Simulation summary

We ran VASP (PBE+U) on the (Hg, S) pair in the GaN host and found that its nonradiative hole capture barrier is 0.0710 eV and its luminescence photon energy is 2.42 eV. When the Zn dopant in Al8Ga28N36 is calculated with VASP (HSE06 on PBE+U geometries), the nonradiative hole capture barrier is 0.0839 eV and the log10 of the hole-capture rate coefficient is -5.32 cm³/s. When the Ba dopant in Al12Ga24N36 is calculated with HSE06 configuration-coordinate curves (equal parabolas), with PBE+U band edges corrected to HSE06, the nonradiative hole capture barrier is 0.463 eV. We ran HSE06 configuration-coordinate curves (equal parabolas), with PBE+U band edges corrected to HSE06 on the Hg dopant in Al6Ga30N36 and found that its nonradiative hole capture barrier is 0.752 eV. We ran VASP (HSE06 on PBE+U geometries) on Zn in GaN and found that its nonradiative hole capture barrier is 0.101 eV. When the Ba dopant in Al3Ga33N36 is calculated with HSE06 configuration-coordinate curves (equal parabolas), with PBE+U band edges corrected to HSE06, the nonradiative hole capture barrier is 0.459 eV. When Hg in Al6Ga27In3N36 is calculated with VASP (PBE+U), the nonradiative hole capture barrier is 0.326 eV and the radiative electron capture rate constant is 0.263 10⁻¹³ cm³/s. We ran HSE06 configuration-coordinate curves (equal parabolas), with PBE+U band edges corrected to HSE06 on Ca–O in Al16Ga18In2N36 and found that its nonradiative hole capture barrier is 0.00920 eV.